Formula; Symmetry; Case; Theory; Remark; Result
Ni2Si; Pnma; (110) top surface, current in that plane and perpendicular to [1-10], single crystal with fully diffuse surfaces; r2SCAN + a Boltzmann size-effect model; "not checked against measurements; its bulk resistivity comes from a calculation that missed its lab check"; "295 K resistivity of a 5 nm-thick film 32.7 micro-ohm cm; 295 K resistivity of a 10 nm-thick film 26.4 micro-ohm cm; 295 K resistivity of a 20 nm-thick film 23.2 micro-ohm cm"
amorphous In-Ga-Zn-O (In:Ga:Zn = 2:3:1); -; "O atom (bonded to 1 In and 2 Ga; 2.57 Å from the defect) at an O vacancy (charge +2; the missing O was bonded to 1 In and 2 Ga; nearest metals In at 2.1 Å, Ga at 2.3 Å, Ga at 2.5 Å, Ga at 2.6 Å and Ga at 3.5 Å)"; r2SCAN; "not checked against measurements; a learned potential made the glass; without the cell's charged background, about 0.2 eV higher per unit of positive charge; with the core hole its sign may differ"; "initial-state O 1s core-level shift (CLS) from the mean O binding energy in the defect-free film -0.16 eV; initial-state ΔBE(O 1s) vs. the same atom without the defect 0.05 eV"
NHNH* on Cu(111); -; -; rev-vdW-DF2; -; "closest N(ads)–Cu(surf) contact 1.96 Å; d(N–H) in the adsorbate 1.03 Å; N–N bond length in the adsorbate 1.36 Å"
hydrogenated amorphous silicon nitride (SiN:H) with 20% H (modelled as Si44N62H26); -; one CO molecule, at one cell's bottleneck, in a ring of 9 Si and 9 N atoms, centred 1.26 Å from the nearest atom of the undisturbed glass, closest contact O to H 2.07 Å; r2SCAN+rVV10; "the glass is a bond-switching model; for the intact gas, which may also react with the glass"; "hop length d over the migration barrier 4.7 Å; greatest start-to-end displacement of an atom of the glass matrix in the activated hop 0.6 Å; single-hop migration barrier from the shallower site (coarser settings) 0.82 eV; hopping barrier for that one jump from its deeper minimum, using coarser settings 1.85 eV"
the gas-phase reaction Ru(C2H5)Cp(CO)2 + SiH(NH2)3 → RuH(C2H5)(CO)2 + Si(NH2)3(cyclo[CHCHCHCHCH]); -; "second reactant: a molecular model of a hydride on nitride; surface modeled: silicon nitride"; PW6B95-D3(BJ)//ωB97X-D3(BJ); "not checked against measurements; the saddle lies below the separated products; another of the model's groups binds in the highest saddle, which may lie too low"; enthalpy barrier at 298 K with respect to the free reactants on the singlet potential energy surface 151.3 kJ mol⁻¹
wurtzite GaN with Li on 4.17% of the cation sites and Zr on 8.33% of the cation sites; -; stress-free, one quasi-random Ga42Zr4Li2N48 cell; r2SCAN+rVV10; -; "volumetric mass density 5.916 g cm⁻³; effective polar phonon frequency perpendicular to c 539 cm-1; effective polar phonon frequency parallel to c 496 cm-1"
Ta(NH2)Br5*-to-Ta(HBr)(NH)Br4* step on an ε-TaN(10-11) slab terminated by N atoms; -; -; r2SCAN+rVV10//rev-vdW-DF2; this method puts whole depositions too far uphill; reaction energy at infinite separation of the adsorbed species 1.49 eV
the gas-phase dissociative electron attachment e⁻ + WCl5(AsH3) → WCl4(AsH3) + Cl⁻; -; -; ωB97M-V//ωB97X-D3(BJ); not checked against measurements; reaction threshold energy from thermochemistry at 0 K -1.08 eV
NH3/fluorinated rutile-SnO2(110) (F_t 4.7 nm⁻², F_br 4.7 nm⁻²); -; molecular adsorption, coverage 0.78 nm⁻²; RPA+rSE@PBEsol//r2SCAN+rVV10; "not checked against measurements; depends on the slab's thickness"; binding energy to the surface (negative if bound) -1.19 eV
bare W(110); -; "Cl atom (bonded to 3 W of the surface; one of 2 alike) of reacted BCl3 (split into BCl (on W) and 2 × Cl (on W)), coverage 0.88 per nm²"; PBEsol ΔSCF on r2SCAN+rVV10 geometries; "not checked against measurements; other products may be lower"; Cl 2p3/2 BE shift (after adding the work function of the surface without adsorbates, reference: Cl attached to B in BCl3 vapor) -2.30 eV
the aqueous cleavage of the Si-O bond of Si(OH)2F-OSiH3 (a cluster model of SiO2) by H2O2 (keeping its O-O bond); -; 3 further explicit waters, etchant at 1 mol/L, associative path; r2SCAN-D4/SMD//B3LYP-D4; this method missed its lab check; "activation free energy at 25 °C (largest rise from the reactants or any earlier minimum) 70.4 kJ mol⁻¹; log10 of the Eyring rate constant per bond (s⁻¹) at 25 °C and 1 M etchant 0.5"
gaseous HfF4; -; -; PBE0-D3(BJ); -; "electric dipole moment 0.00 D; orbital energy of the HOMO -12.18 eV; theoretical E_LUMO − E_HOMO 11.22 eV; ZPE correction to the electronic energy 21.0 kJ mol⁻¹; absolute entropy at 298 K (standard state) 327 J/(mol K); harmonic frequency of the strongest IR band 661 cm-1"
gaseous V(SiH3)Cl3⁺; -; triplet, rearranged, cation of: trichloro(silyl)vanadium; ωB97X-D3(BJ); -; "Hirshfeld charge of the vanadium atom 0.50 e; minimum Hirshfeld charge on a single Cl atom -0.01 e; most positive chlorine Hirshfeld atomic charge 0.10 e; Hirshfeld Nα − Nβ for the V atom 1.99; minimum stockholder (Hirshfeld) spin population at an individual Cl atom -0.02; maximum Hirshfeld net spin (α − β) at any one chlorine centre 0.02"
wurtzite CoO(0001) with 5.7 bridging OH per nm² (a model of cobalt's native oxide); -; "HfCl4 adsorbed on a full inhibitor layer of acetic acid (bound by AcOH + OH* → C2H3O2* + H2O; 5.7 per nm²), 1.40 nm² cell"; transition-state theory on optB88-vdW//r2SCAN+rVV10; "not checked against measurements; this method nearly closes the oxide's gap; with estimated vibrations"; decadic logarithm of the molecular desorption rate constant in s⁻¹ at 150 °C 12.3
R-type MoSi2N4 bilayer with AbBcBbA BcCaCcB stacking; -; stacking sequence read from the bottom up, capital letters denote anions; HSE06 on r2SCAN+rVV10 geometries; not checked against measurements; "zone-center VBM energy with the top-side vacuum level set to zero -5.738 eV; projected weight of the highest-energy valence band state on layer 1 from the bottom 91 %; projected weight of the highest-energy valence band state on layer 2 from the bottom 9 %; conduction band minimum at K relative to the top vacuum level -3.491 eV; fraction of the CBM probability density in layer 1 from the bottom 0.00 %; fraction of the CBM probability density in layer 2 from the bottom 100 %"
a-HfO2 slab with 6.7 surface OH per nm²; -; "reaction O-H* + HfCp(NMe2)3 → O-Hf(C5H5)(NMe2)2* + HNMe2 (HfCp(NMe2)3 = (cyclopentadienyl)tris(dimethylamido)hafnium) at a full inhibitor layer of butanethiol (bound by BuSH + OH* → C4H9S* + H2O; 3.3 per nm²), less one molecule per cell,, 1.19 nm² surface unit cell"; optB88-vdW//r2SCAN+rVV10; "not checked against measurements; an unconfirmed saddle; one patch of a glass that a learned potential made"; "ΔE‡ relative to the separated reactants -0.91 eV; energy barrier with respect to the adsorbed state 0.17 eV; shift of the transition-state energy by the inhibitor, inhibited less uninhibited surface, each at its best site 0.82 eV"
wurtzite GaN; P6_3mc; Ir interstitial defect (Ir_i), total magnetic moment 0 μB for q = +1 and 1 μB for q = 0; HSE06 + one-dimensional multiphonon theory; "a lower electronic state was found; other routes probably dominate; such values missed their lab check badly, and real capture can be far faster"; "electron trapping cross-section at 300 K, direct multiphonon mechanism, trap charge +1 before capture 7e-15 cm²; electron trapping cross-section at 150 K, direct multiphonon mechanism, trap charge +1 before capture 1.3e-14 cm²; electron trapping cross-section at 450 K, direct multiphonon mechanism, trap charge +1 before capture 4.5e-15 cm²; direct multiphonon rate coefficient for electron capture at T = 300 K into the defect with initial charge q = +1 1.8e-07 cm³/s; thermal activation energy of σn near 300 K, electron capture at q = +1 -0.03 eV"
gas-phase dissociative ionization e⁻ + SiH(OMe)3 → Si(OMe)3⁺ + H + 2 e⁻; -; -; ωB97M-V//ωB97X-D3(BJ); not checked against measurements; reaction threshold energy from thermochemistry at 0 K 10.12 eV
H2* + O* → OH* + H* step on the Si-terminated (112) facet of tetragonal MoSi2; -; -; harmonic transition-state theory on r2SCAN+rVV10//rev-vdW-DF2; "the same calculation in rev-vdW-DF2 missed its lab check on barriers; the surface itself rearranges"; "log10 of the forward rate constant in s⁻¹ at 200 °C, per site at unit coverages 2.7; log10 of the forward rate constant in s⁻¹ at 300 °C, per site at unit coverages 3.9; log10 of the forward rate constant in s⁻¹ at 400 °C, per site at unit coverages 4.7; log10(k_rev/s⁻¹) at 300 °C, per site at unit coverages -2.7"
amorphous phase of Al2O3; -; reaction Al-O + NH3 → Al-NH2 + H-O of one molecule with one Al-O bond, one representative scissile bond (1.91 Å), attacked Al centre bound to 5 O, leaving-group O bound to 4 Al at 91°, 92° and 156° to the scissile bond; rev-vdW-DF2 on r2SCAN+rVV10 geometries; "barely checked against measurements; a learned potential made the glass; other bonds change too; probably about 0.2 eV too low, to judge by coupled cluster on molecules; the search is unsure in glasses with a metal; includes the molecule's move from another atom, where it may react more easily; the attacked bond doesn't fully break; the starting state may be no true minimum"; activation energy relative to the molecule's lowest-energy state next to the bond 1.66 eV
Ta; Im-3m; Ni impurity; RPBE on r2SCAN geometries; the same calculation in r2SCAN missed its lab check on differences between solutes; equilibrium activation enthalpy of vacancy-assisted diffusion, with its most stable site as the zero of energy 3.85 eV
F on O's site in amorphous In-Ga-Zn oxide (In:Ga:Zn = 2:1:3); -; charge -1, as a fluoride ion, with two electrons trapped near it, with F bonded to Zn at 2.01 Å, In at 2.21 Å, In at 2.27 Å; r2SCAN; "a learned potential made the glass; in a larger cell the conduction band may take its electrons"; "highest defect-mode frequency in the harmonic, fixed-host approximation 359 cm-1; Bader charge q_Bader of that F -0.81 e"
w-SiC with a 180° domain wall on (21-30); -; IDB* structure, kink-kink separation 2.5 cells, kink-mediated wall motion using the existing kinks, ε_biax = -2% (⊥ polar axis); r2SCAN+rVV10; -; "mean Si bond length in the bulk-like region of a domain 1.862 Å; average silicon bond length at the domain wall 1.851 Å; d_mean(Si) at the domain-wall-motion transition state 1.846 Å"
YMgGa; P-62m; r2SCAN structure; LAK + Boltzmann transport with a constant relaxation time; "the same calculation in r2SCAN missed its lab check on Hall coefficients for a constant mean free path; the mean Hall coefficient's sign depends on the scattering that is assumed; so anisotropic that a polycrystal's value can lie far from the mean"; "ordinary Hall coefficient for B ∥ a and ωcτ ≪ 1 at 295 K (RH < 0 for electrons) -21.3 ×10⁻¹⁰ m³/C; ordinary Hall coefficient R0 in the low-field limit (T = 295 K, H ∥ c, negative for electrons) 197 ×10⁻¹⁰ m³/C; direction-averaged ordinary low-field Hall coefficient RH at 295 K (negative for electrons) 51.6 ×10⁻¹⁰ m³/C"